When Np2Te5 (P42/nmc) (+0.5% uniaxial strain along [110]) is calculated with PBEsol, the cell parameter a is 5.939 Å, the c is 10.96 Å, the density is 9.551 g cm⁻³, the mean nearest-neighbour (NN) spacing is 2.995 Å, the shortest Te–neighbor distance in the first coordination shell is 2.899 Å and the longest Te–neighbour distance in the first coordination sphere is 3.367 Å.
When triclinic C4H5IN2O (P-1, No. 2) is calculated with PBEsol+D3, the conduction-band effective mass is 1.32 m_e.
When monoclinic Sr3Zn6Al3SiGe2 (C2, No. 5) is calculated with MS0, the electronic density of states near the Fermi level (within about 0.4 eV) is 0.225 states/eV per atom.
When orthorhombic WRuIr2O8 (Cmm2, No. 35) (+2% uniaxial strain along [100]) is calculated with SCAN, the electronic density of states near the Fermi level (within about 0.4 eV) is 0.439 states/eV per atom.
When cubic plutonium monosilicide (PuSi) (Fm-3m, No. 225) is calculated with r2SCAN (remark: not the ground state), the electronic density of states near the Fermi level (within about 0.2 eV) is 2.990 states/eV per atom, the mean Fermi velocity ⟨vF⟩ is 1.617 10⁵ m/s, the spin polarization P close to the Fermi level is 61.08 %, the maximum atom-resolved spin moment is 4.837 Bohr magnetons and the energy relative to the Pnma phase is 531.4 meV per atom.
When orthorhombic Ge2Si7C (Imm2, No. 44) (+1.5% shear strain between [010] and [100]) is calculated with HSE06, the computed band gap Eg is 0.48 eV.
When monoclinic RuAg2O2F4 (C2/m, No. 12) (-3% biaxial strain in the (010) plane, other dimensions held) is calculated with PET-OMat-S (machine-learned potential) (remark: doubtful: it relaxed to a cell whose proportions differ from the given one's by over 8%), the energy difference ΔE with respect to the unstrained lattice is 1.994 meV per atom and the mean in-plane normal stress in the tension-positive convention is -0.627 GPa.
We ran PBEsol on hexagonal LuIrAl (P-62m, No. 189) and found that its electronic density of states near the Fermi level (within about 0.2 eV) is 0.602 states/eV per atom.
When orthorhombic Ba2Sc2O5 (Pbam, No. 55) (at 6 GPa) is calculated with r2SCAN, the V/N is 14.9 A^3/atom.
When Ge2ZrF8 (C2/m) (-0.5% uniaxial strain along [010]) is calculated with HSE06, the computed minimum direct band gap is 5.683 eV.
When hexagonal Cs4K2SbP (P-6m2, No. 187) (+2% uniaxial strain along [0001]) is calculated with PBEsol (remark: doubtful: the gap is so narrow that the bands may be inverted), the conduction-band effective mass is 0.16 m_e.
When orthorhombic BiTaSe4 (Pnna, No. 52) is calculated with PBEsol, the V/N is 25.7 A^3/atom.
When orthorhombic TaVW6 (Cmmm, No. 65) is calculated with PBEsol, the V/N is 15.5 A^3/atom.
We ran MACE-MPA-0 (machine-learned potential) on Ta2NbGe3C6 (P3m1) and found that its lowest Γ-point phonon frequency excluding acoustic modes (imaginary reported as negative) is 37.72 cm⁻¹.
When triclinic C14H4Cl6N4 (P-1, No. 2) is calculated with PBEsol+D3, the V/N is 13.1 A^3/atom.
We ran PBEsol+SOC on cubic MnCo2Sn (Fm-3m, No. 225) and found that its net magnetization is 1.25 μB per atom. When it is measured, the saturation moment per atom is 1.27 μB.
We ran HSE06 on tetragonal Cs2CuBrCl6 (I4/mmm, No. 139) and found that its cell parameter a is 7.696 Å, its c is 10.98 Å, its density is 3.178 g cm⁻³, its mean nearest-neighbour (NN) spacing is 2.569 Å, its shortest Cs–neighbor distance in the first coordination shell is 3.866 Å and its longest Cs–neighbour distance in the first coordination sphere is 3.903 Å.
When GaP (R-3m) (+4.5% shear strain between [11-20] and [1-100]) is calculated with PBEsol, the lowest Γ-point phonon frequency excluding acoustic modes (imaginary reported as negative) is 68.18 cm⁻¹.
When tetragonal Zr8C4O (P-4m2, No. 115) (+1% biaxial strain in the (001) plane) is calculated with SevenNet-0 (machine-learned potential), the energy difference ΔE with respect to the unstrained lattice is 3.098 meV per atom and the mean in-plane normal stress in the tension-positive convention is 3.147 GPa.
When orthorhombic BaCr2O5 (Pmmn, No. 59) is calculated with PBEsol, the vt (polycrystal) is 2.761 km/s and the ΘD (elastic) is 381.9 K.
We ran r2SCAN+D3(BJ)+SOC on orthorhombic scandium iodide (ScI3) (Cmcm, No. 63) and found that its computed minimum direct band gap is 1.743 eV.
When cubic neon (Ne) (Fm-3m, No. 225) is calculated with r2SCAN, the conduction-band effective mass is 0.77 m_e. When Ne (solid, Fm-3m) is measured, the electron mass is 0.5 m_e (from Wannier series of Xe impurity, impurity exciton spectra).
When Si5Ge6C (P3m1) is calculated with PBEsol, the V/N is 19.9 A^3/atom.
When tetragonal BaLaSe2F (P4/nmm, No. 129) is calculated with MN15, the computed band gap Eg is 2.29 eV.